CaScLi2Ga2 (space group P-3m1, no. 164), +1.5% (0001) biaxial strain
functional: PBEsol
mean density of states in a window of roughly ±0.2 eV centred on E_F: 0.637 states/eV per atom
strain energy per atom: 3.332 meV per atom
average in-plane normal stress (+ tensile, − compressive): 1.611 GPa

BaSrNb2O6 (space group Fm-3m, no. 225), at 5 GPa
functional: LDA
mean density of states in a window of roughly ±0.2 eV centred on E_F: 0.234 states/eV per atom

Sr2CuO4 (space group I4/mmm, no. 139)
functional: WC
mean density of states in a window of roughly ±0.2 eV centred on E_F: 0.598 states/eV per atom

NbV2C (space group Cmcm, no. 63)
functional: HSE12s
mean density of states in a window of roughly ±0.2 eV centred on E_F: 0.286 states/eV per atom

ScPd2Al3 (space group P6/mmm, no. 191)
functional: HSE06
mean density of states in a window of roughly ±0.2 eV centred on E_F: 0.366 states/eV per atom

Nb (space group Im-3m), +1.5% uniaxial strain along [001], other dimensions held
functional: HSE03+SOC
mean density of states in a window of roughly ±0.2 eV centred on E_F: 1.366 states/eV per atom
average band velocity magnitude at E_F: 6.170 10⁵ m/s

WOBr3 (space group C2/m, no. 12), +2% [100] uniaxial strain, lateral dimensions fixed
functional: vdW-DF-cx
mean density of states in a window of roughly ±0.2 eV centred on E_F: 0.984 states/eV per atom
strain energy per atom: 0.754 meV per atom
axial stress under uniaxial loading (tensile positive): 0.437 GPa

Sc2RuPt (space group P4/mmm, no. 123), +1% (100) biaxial strain
functional: HSE06
remark: doubtful
mean density of states in a window of roughly ±0.2 eV centred on E_F: 0.182 states/eV per atom
average band velocity magnitude at E_F: 6.829 10⁵ m/s

MoRu3 (space group P6_3/mmc, no. 194), lattice fixed to that of MoCo3
functional: PBEsol
mean density of states in a window of roughly ±0.2 eV centred on E_F: 0.721 states/eV per atom

Sn2In2STe4 (space group P-3m1, no. 164)
functional: LDA
mean density of states in a window of roughly ±0.2 eV centred on E_F: 0.236 states/eV per atom

WCoCu (space group Imm2)
functional: optB88-vdW
mean density of states in a window of roughly ±0.2 eV centred on E_F: 0.665 states/eV per atom
average band velocity magnitude at E_F: 3.682 10⁵ m/s

Zr4Ge2CN (space group P-3m1)
functional: WC
mean density of states in a window of roughly ±0.2 eV centred on E_F: 0.389 states/eV per atom

Sc2TeS (space group P63/mmc), -3.6% biaxial strain in the (0001) plane
functional: OFR2
mean density of states in a window of roughly ±0.2 eV centred on E_F: 0.291 states/eV per atom
strain energy per atom: 25.50 meV per atom
average in-plane normal stress (+ tensile, − compressive): -5.625 GPa

VMoSe3Te (space group P3m1, no. 156)
functional: rVV10
mean density of states in a window of roughly ±0.2 eV centred on E_F: 0.299 states/eV per atom
spin polarization near E_F: -63.75 %
Hill-averaged shear modulus G_H: 25.31 GPa
Young's modulus E in the Hill approximation: 63.82 GPa
c11: 133.3 GPa
c12: 37.54 GPa

TaNb2Au6 (space group R-3m), at 4 GPa
functional: r2SCAN
mean density of states in a window of roughly ±0.2 eV centred on E_F: 0.268 states/eV per atom

ReB2-type RuB2 (space group P63/mmc)
functional: HSE06
mean density of states in a window of roughly ±0.2 eV centred on E_F: 0.227 states/eV per atom